DFT results

Formula & Space group & System & Theory & Result & measured \\
\hline
potassium hexafluorophosphate & R-3 & - & RPA@r2SCAN & heat of formation -2.91 eV/atom & KPF6 (phase not stated): formation enthalpy = -2337 kJ/mol \\
Mg2SeTe & P3m1 & - & BLYP+D3(BJ) & mean atomic volume 28.8 A^3/atom & - \\
Na2BF5 & I4_1/amd & - & GW (G₀W₀@r2SCAN) & computed E_gap 11.34 eV & - \\
Ru2Ni2GeSi & P4mm & at the lattice parameters of Pt2Ni2GeSi & LAK & magnetization M 0.60 μB/atom & - \\
HfSnS2Te2 & P-3m1 & - & rVV10+SOC & density of states within about 0.2 eV of the Fermi energy 0.239 states/eV per atom & - \\
niobium trialuminide & P4/mmm & - & r2SCAN & Debye temperature ΘD from the average sound velocity 407.3 K & - \\
B5P2AsBiSb & P1 & - & optB86b-vdW & mixing enthalpy with respect to C2 B5P2AsSb2 and C2 B5P2AsBi2 0.825 meV atom⁻¹ & - \\
LaInSi2 (lanthanum indium silicide) & P-3m1 & under biaxial strain of -4.5% in the (11-20) plane & r2SCAN+SOC & computed E_gap 0.00 eV & - \\